DFT results

Al4 As1 N1 P2 in Pm, #6; r²SCAN; energy of formation: -0.74 eV per atom